Simulation summary

Hf3SiN (space group Cmcm), (110) surface, 9.6 Å film / r²SCAN+SOC / electronic DOS in a window of about ±0.2 eV centered on the Fermi energy 0.596 states/eV per atom
PdRb₂SSe (space group Cmc2₁) / PET-MAD-S 1.6 (machine-learned potential) / lowest ω_opt(Γ) (< 0 if imaginary) 14.86 1/cm
Ga₂In₂PAs₃ (space group Pm), Si(As) (site 6 of 6), 1 in 12 / r2SCAN / a 7.220 Å / cell parameter along the b axis 4.058 Å / c lattice constant 13.71 Å / mean distance between the dopant and its 4 nearest neighbours 2.495 Å / per-atom volume change ΔV/V0 -0.260 %
GdVO4 (space group I41/a), (001) surface, 8.5 Å film / HSE12s / ionisation energy 8.53 eV
ScK₃Cl₆ (space group R3̄), Pb(Sc), 1 in 4 / r²SCAN+rVV10 / substitution energy 6.26 eV
RbBrCl₂ (space group R3̄m), I(Br), 1 in 12 / GW (G0W0@PBEsol) / calculated maximum bandgap in the neighbourhood of the Fermi energy 4.739 eV / calculated energy separation between the highest filled and lowest empty states 4.739 eV
SrAu2SiSe4 (space group I222) / HISS / calculated smallest valence-to-conduction band gap at the same k-point 2.568 eV
(100)-oriented Co₂Ti₂Y surface (space group I4/mmm), 8.2 Å film / LDA / E_vac − EF 3.27 eV
TaHf₃VS₁₀ (space group P3m1), neutral Hfᵢ, 45-atom cell / r2SCAN (remark: doubtful) / total spin magnetic moment of the cell 3.41 Bohr magnetons
(112̄0)-oriented AlCoTi₂ surface (space group R3m), 4.3 Å film / PBEsol / electronic DOS in a window of about ±0.2 eV centered on the Fermi energy 1.235 states/eV per atom / DOS spin polarization near EF -1.71 % / largest local spin magnetic moment μ_spin 0.587 Bohr magnetons
CuPdPt₂Sc₄ (space group R3̄m), neutral Pd(Pt), 32-atom cell / PBEsol / electronic DOS in a window of about ±0.4 eV centered on the Fermi energy 0.675 states/eV per atom
Ca₃PBr₂Cl (space group P4/mmm) / PBEsol / cell volume per atom 27.1 Å³ per atom